OFR2 predicts that Al2PdLa2 (space group C2/m, no. 12) has a calculated band gap of 0.00 eV.

HISS gives a (100) film of SnTi5 (roughly 8 Å in thickness, outermost Ti sites occupied by Zr) a calculated band gap of 0.00 eV.

HSEsol gives a (100) film of CsRbCaCl4 (about 8 Å thick, with Sr for the outermost Ca) a calculated band gap of 5.77 eV.

HISS predicts that Y2MnAsO8 (space group I-4m2) has a calculated band gap of 4.09 eV.

GW (G0W0 from PBE) gives a sheet of Pb2CdO2Cl2 (space group C2/m) (1 layer) a calculated band gap of 5.05 eV.

HISS predicts that Ru3Ge (space group P63/mmc, no. 194) has a calculated band gap of 0.00 eV.

B3LYP gives Li2SnS3 (space group Cc) a calculated band gap of 3.47 eV. In experiments on Li2SnS3 (monoclinic, C2/c), the band gap is 2.38 eV.

GGA-PBEsol gives ZnCa5O6 (space group C2/m, no. 12) a calculated band gap of 3.50 eV.

HISS predicts that a (010) slab of AlSc2Y3N6 (space group C2/m, no. 12) (9.8 Å thick layer) has a calculated band gap of 2.23 eV.

DFT-LDA gives a (100) slab of Y5SbBi4 (space group Immm, no. 71) (8.8 Å thick layer) a calculated band gap of 0.00 eV.

r2SCAN+D3(BJ)-ATM predicts that a (001) slab of CuKS (space group Pnma, no. 62) (12.4 Å thick layer) has a calculated band gap of 1.48 eV.

GGA-PBEsol predicts that a (111) slab of L12 Pd3Mn (space group Pm-3m, no. 221) (4.4 Å thick layer) has a calculated band gap of 0.00 eV.

PBEsol+DMFT gives the (10-10) surface of NiCu (space group P63/mmc) (6.4 Å film) a calculated band gap of 0.00 eV.

HSE06 hybrid DFT predicts that a (110) slab of NiRh3 (space group Pmmm, no. 47) (4.3 Å thick layer) has a calculated band gap of 0.00 eV.

GGA-PBEsol gives a (100) slab of Ba2As (space group I4/mmm, no. 139) (9.8 Å thick layer) a calculated band gap of 0.00 eV.

r2SCAN meta-GGA gives a (11-20) slab of delafossite AlCuO2 (space group R-3m, no. 166) (10.0 Å thick layer) a calculated band gap of 1.94 eV.

GGA-PBEsol predicts that a (110) slab of K2RbH2F (space group I4/mmm, no. 139) (5.6 Å thick layer) has a calculated band gap of 2.88 eV.

GGA-PBEsol gives a (100) film of AlAu6Pd2 (roughly 14 angstroms thick, using the ordered phase's crystallographic axes) a calculated band gap of 0.00 eV.

HSE06 hybrid DFT gives Ag3CuPt6Ti2 (space group Cm, no. 8) a calculated band gap of 0.00 eV.

r2SCAN meta-GGA gives a (110) slab of NbTi2Sb (space group P4/mmm, no. 123) (12.2 Å thick layer) a calculated band gap of 0.00 eV.

HSE06 hybrid DFT gives a (10-10) slab of InPd2Sr (space group P63/mmc, no. 194) (11.9 Å thick layer) a calculated band gap of 0.00 eV.

GGA-PBEsol predicts that La2Pt3MnSi4 (space group P-4m2) has a calculated band gap of 0.00 eV.

HSEsol gives PdF4 (space group I41md, no. 109) a calculated band gap of 3.00 eV.

HSE06 hybrid DFT predicts that a (001) film of Al5Ni2 (roughly 10 Å in thickness, outermost Al sites occupied by Ti) has a calculated band gap of 0.00 eV.